## hexagonal Nb₂Fe₃Co intermetallic (No. 194)
DFT (r2SCAN) results
heat of formation: -0.05 eV per atom

## trigonal HfSeS (No. 156)
r2SCAN+rVV10 results
heat of formation: -1.67 eV per atom

## FeIn8Ga7Sb16 (I-42m)
r2SCAN+rVV10 results
heat of formation: -0.14 eV per atom

## Mg2Pd5Pt4 (P-1)
revTPSS results
heat of formation: -0.36 eV per atom